First-principles data

## CaAg (space group Cmcm), r2SCAN structure, axes a < c < b
PBEsol results
specific Sharvin conductance, (111) plane: 0.570 ×10¹⁵ S/m²

## YIrSi (space group Pnma), r2SCAN structure, axes b < a < c
PBEsol results
specific Sharvin conductance, (111) plane: 0.309 ×10¹⁵ S/m²

## Pd-Zn compound Pd2Zn (space group Pnma), structure optimized with r2SCAN, axes chosen so that c > a > b
r2SCAN results
specific Sharvin conductance, (111) plane: 0.435 ×10¹⁵ S/m²

## B33 ZrPd, crystal structure from r2SCAN, cell edges a, c, b in order of increasing length
r2SCAN results
remark: the lattice has imaginary phonons at 295 K in one or more functionals
specific Sharvin conductance, (001) plane: 0.357 ×10¹⁵ S/m²
specific Sharvin conductance, (100) plane: 0.459 ×10¹⁵ S/m²
specific Sharvin conductance, (010) plane: 0.415 ×10¹⁵ S/m²
specific Sharvin conductance, (110) plane: 0.459 ×10¹⁵ S/m²
specific Sharvin conductance, (101) plane: 0.457 ×10¹⁵ S/m²
specific Sharvin conductance, (011) plane: 0.366 ×10¹⁵ S/m²